{"compound": "Fe2 Ir7 Ru3", "space_group": "Fmmm, no. 69", "method": "DFT (r2SCAN)", "nearest-neighbour Ir–Ir distance [angstrom]": 2.67, "distance between the nearest ruthenium and iridium atoms [angstrom]": 2.67, "distance between the nearest iron and iridium atoms [angstrom]": 2.68}
{"compound": "zavaritskite (BiOF)", "space_group": "P4/nmm", "method": "DFT (r2SCAN)", "unsigned quadrupole coupling constant (QCC) of O [MHz]": 1.03, "max. NQR freq. (O) [MHz]": 0.308, "F-site Vzz [×10²¹ V/m²]": -3.06, "asymmetry parameter of the electric field gradient at F": 0.00}